Simulation summary

crystal  symmetry  functional  result
B20 BeAu  -  DFT (PBE)  bulk modulus 150 GPa
ScCrFeSi2  Cmme  DFT (r2SCAN)  largest atomic moment 2.42 μB; magnetisation 0.00 T; size of the spin polarisation at Fermi level 0.0 %; lead of parallel spins over the best other order -39.7 meV per magnetic atom